Calculated properties

SiGeC2 in P31m by revPBE (remark: doubtful: it includes the strain energy of another functional's geometry) -> formation energy referenced to the P6̄m2 phases of GeC and SiC -3.455 meV atom⁻¹